DFT results

At the r²SCAN level, hexagonal Y$_6$RuGa$_2$(10-10) surface (#189) (13.4 Å thick film) shows a mean distance to the nearest neighbour of 2.960 Å, a distance between the film's outermost nuclei of 11.92 Å and a shortest distance between two atoms of 2.876 Å.

At the r²SCAN level, tetragonal Nb$_5$Te$_4$(101) surface (#87) (3.4 Å thick film) shows a mean distance to the nearest neighbour of 2.638 Å, a distance between the film's outermost nuclei of 3.703 Å and a shortest distance between two atoms of 2.494 Å.

According to PBEsol, orthorhombic MnCo$_2$Ga$_8$(110) surface (#65) (6.4 Å thick film) has a mean distance to the nearest neighbour of 2.379 Å, a distance between the film's outermost nuclei of 5.022 Å and a shortest distance between two atoms of 2.328 Å.

At the r²SCAN level, trigonal Hf$_2$Zr$_3$N$_4$(10-10) surface (#164) (5.6 Å thick film) shows a mean distance to the nearest neighbour of 2.107 Å, a distance between the film's outermost nuclei of 4.242 Å and a shortest distance between two atoms of 2.028 Å.

According to r²SCAN, hexagonal Y$_3$PtGa$_3$Sn$_2$(10-10) surface (#189) (12.5 Å thick film) has a mean distance to the nearest neighbour of 2.787 Å, a distance between the film's outermost nuclei of 10.90 Å and a shortest distance between two atoms of 2.582 Å.

According to r²SCAN, the (100) surface of MgLaZn2In (I-4m2) (8.8 Å film) has a mean distance to the nearest neighbour of 2.711 Å, a distance between the film's outermost nuclei of 6.684 Å and a shortest distance between two atoms of 2.428 Å.

At the r2SCAN+D3(BJ) level, a free-standing 2D crystal of hexagonal niobium ditelluride (NbTe$_2$) (#187) (1-layer-thick film) shows a mean distance to the nearest neighbour of 2.804 Å, a height between the outermost atoms of 3.646 Å and a lattice constant a of 3.691 Å.

According to r²SCAN, trigonal Y$_2$ZrRh$_3$(10-10) surface (#164) (8.2 Å thick film) has a mean distance to the nearest neighbour of 2.746 Å, a distance between the film's outermost nuclei of 6.964 Å and a shortest distance between two atoms of 2.682 Å.

At the r²SCAN level, tetragonal CaFeCoC$_2$(100) surface (#119) (10.2 Å thick film) shows a mean distance to the nearest neighbour of 2.041 Å, a distance between the film's outermost nuclei of 8.642 Å and a shortest distance between two atoms of 1.802 Å.

According to r²SCAN, hexagonal Nb$_4$NiInC$_2$(11-20) surface (#187) (6.2 Å thick film) has a mean distance to the nearest neighbour of 2.232 Å, a distance between the film's outermost nuclei of 4.712 Å and a shortest distance between two atoms of 2.048 Å.

At the PBEsol level, a (100) film of SrIr2Si2 (about 8 Å thick (on the ordered crystal's own axes), with Co for the outermost Ir) shows a mean distance to the nearest neighbour of 2.505 Å, a height between the outermost atoms of 6.511 Å and a distance from a replaced site to the nearest atom of the rest of the film of 2.271 Å.

At the r²SCAN level, orthorhombic Sr$_2$Ag(100) surface (#62) (8.8 Å thick film) shows a mean distance to the nearest neighbour of 3.223 Å, a distance between the film's outermost nuclei of 8.209 Å and a shortest distance between two atoms of 3.165 Å.